Calculated properties

formula	symmetry	case	functional	remark	result
Nb3TaZr4N8	Amm2, orthorhombic	neutral O interstitial, 32-atom host supercell	HSE06 hybrid DFT	-	DOS near EF (about ±0.4 eV) 0.271 states/eV per atom
Hf3GeO8	I-42m, tetragonal	Lu replacing Hf (8-fold site), 1 out of 12	v2-sregTM	doubtful: the moment doesn't fit the electron count, so bands are partly filled on this k-mesh	net spin magnetization integrated over the cell 0.833 Bohr magnetons; highest spin magnetic moment among all atomic sites 0.056 Bohr magnetons
V4N2PAs	P-6m2	(11-20) surface, 4.5 Å film	vdW-DF3-opt1	doubtful: it includes the strain energy of another functional's geometry	γ_surf 1.96 J m⁻²
NbNiB2	Pnma	(001) surface, 4.1 Å film	GGA-PBEsol	-	DOS near EF (about ±0.2 eV) 0.647 states/eV per atom